## C<sub>11</sub>H<sub>17</sub>NO<sub>3</sub> (space group P1), -1.5% uniaxial strain along [001]
rVV10 results
lattice constant a: 5.752 Å
lattice constant b: 6.431 Å
lattice constant c: 8.210 Å
density: 1.331 g/cm³
mean distance to the nearest neighbour: 1.164 Å
shortest distance from H to its first shell of neighbours: 1.080 Å

## MnSn6 (space group Cmcm), at 3 GPa
r²SCAN results
lattice constant a: 8.892 Å
lattice constant b: 6.628 Å
lattice constant c: 11.49 Å
density: 7.523 g/cm³
mean distance to the nearest neighbour: 2.864 Å
shortest distance from Mn to its first shell of neighbours: 2.781 Å

## CsCuF<sub>6</sub> (space group R-3)
HSE06 results
remark: doubtful: two programs disagree under PBEsol
lattice constant a: 7.895 Å

## HfZrGa<sub>2</sub> (space group C2)
r²SCAN results
lattice constant a: 20.27 Å
lattice constant b: 5.442 Å
lattice constant c: 5.442 Å
density: 9.054 g/cm³
mean distance to the nearest neighbour: 2.655 Å
β of the conventional cell: 90.00 °

## Sc<sub>4</sub>PdPt<sub>2</sub>Ga (space group R-3m)
r²SCAN results
lattice constant a: 4.668 Å
lattice constant c: 22.88 Å
density: 8.606 g/cm³
mean distance to the nearest neighbour: 2.830 Å
shortest distance from Sc to its first shell of neighbours: 2.810 Å
longest distance from Sc to its first shell of neighbours: 3.295 Å

## Pb<sub>3</sub>Ge<sub>3</sub>S<sub>2</sub>Se<sub>4</sub> (space group P-3m1)
r²SCAN results
lattice constant a: 4.108 Å
lattice constant c: 20.37 Å
density: 6.803 g/cm³
mean distance to the nearest neighbour: 2.891 Å

## Ag5Cu3 (space group Amm2), +0.8% uniaxial strain along [010]
r²SCAN results
lattice constant a: 2.867 Å
lattice constant b: 5.819 Å
lattice constant c: 14.57 Å
density: 9.974 g/cm³
mean distance to the nearest neighbour: 2.625 Å
shortest distance from Ag to its first shell of neighbours: 2.643 Å

## Pt<sub>3</sub>Ni<sub>2</sub>CuAl<sub>6</sub> (space group Cmmm), -0.75% biaxial strain in the (001) plane
r²SCAN results
lattice constant a: 5.742 Å
lattice constant b: 17.34 Å
lattice constant c: 3.217 Å
density: 9.624 g/cm³
mean distance to the nearest neighbour: 2.581 Å
shortest distance from Ni to its first shell of neighbours: 2.564 Å

## SnS (space group P2<sub>1</sub>/m)
r2SCAN+rVV10 results
lattice constant a: 4.254 Å
lattice constant b: 4.016 Å
lattice constant c: 5.979 Å
density: 5.160 g/cm³
mean distance to the nearest neighbour: 2.625 Å
β of the conventional cell: 108.2 °
experiment: SnS (Pnma): density = 5.08 g/cm³ (288 to 298 K)

## NbW<sub>3</sub>S<sub>5</sub>Te<sub>3</sub> (space group P3m1), +1.5% biaxial strain in the (0001) plane
r2SCAN+D3(BJ) results
lattice constant a: 3.385 Å
lattice constant c: 25.76 Å
density: 7.716 g/cm³
mean distance to the nearest neighbour: 2.516 Å
shortest distance from W to its first shell of neighbours: 2.428 Å
longest distance from W to its first shell of neighbours: 2.720 Å

## Fe<sub>4</sub>Pt (space group I4/m), spins parallel
PBEsol results
lattice constant a: 6.521 Å
lattice constant c: 2.848 Å
density: 11.48 g/cm³
mean distance to the nearest neighbour: 2.476 Å

## ScCrW<sub>4</sub> (space group Cm), at 1.5 GPa
r²SCAN results
lattice constant a: 10.07 Å
lattice constant b: 3.124 Å
lattice constant c: 6.325 Å
density: 14.67 g/cm³
mean distance to the nearest neighbour: 2.653 Å
shortest distance from Sc to its first shell of neighbours: 2.760 Å